Simulation summary

γ-nitrogen (N)
functional: r2SCAN+D3(BJ)
energy per atom referenced to the R-3c structure: 0.58 meV/atom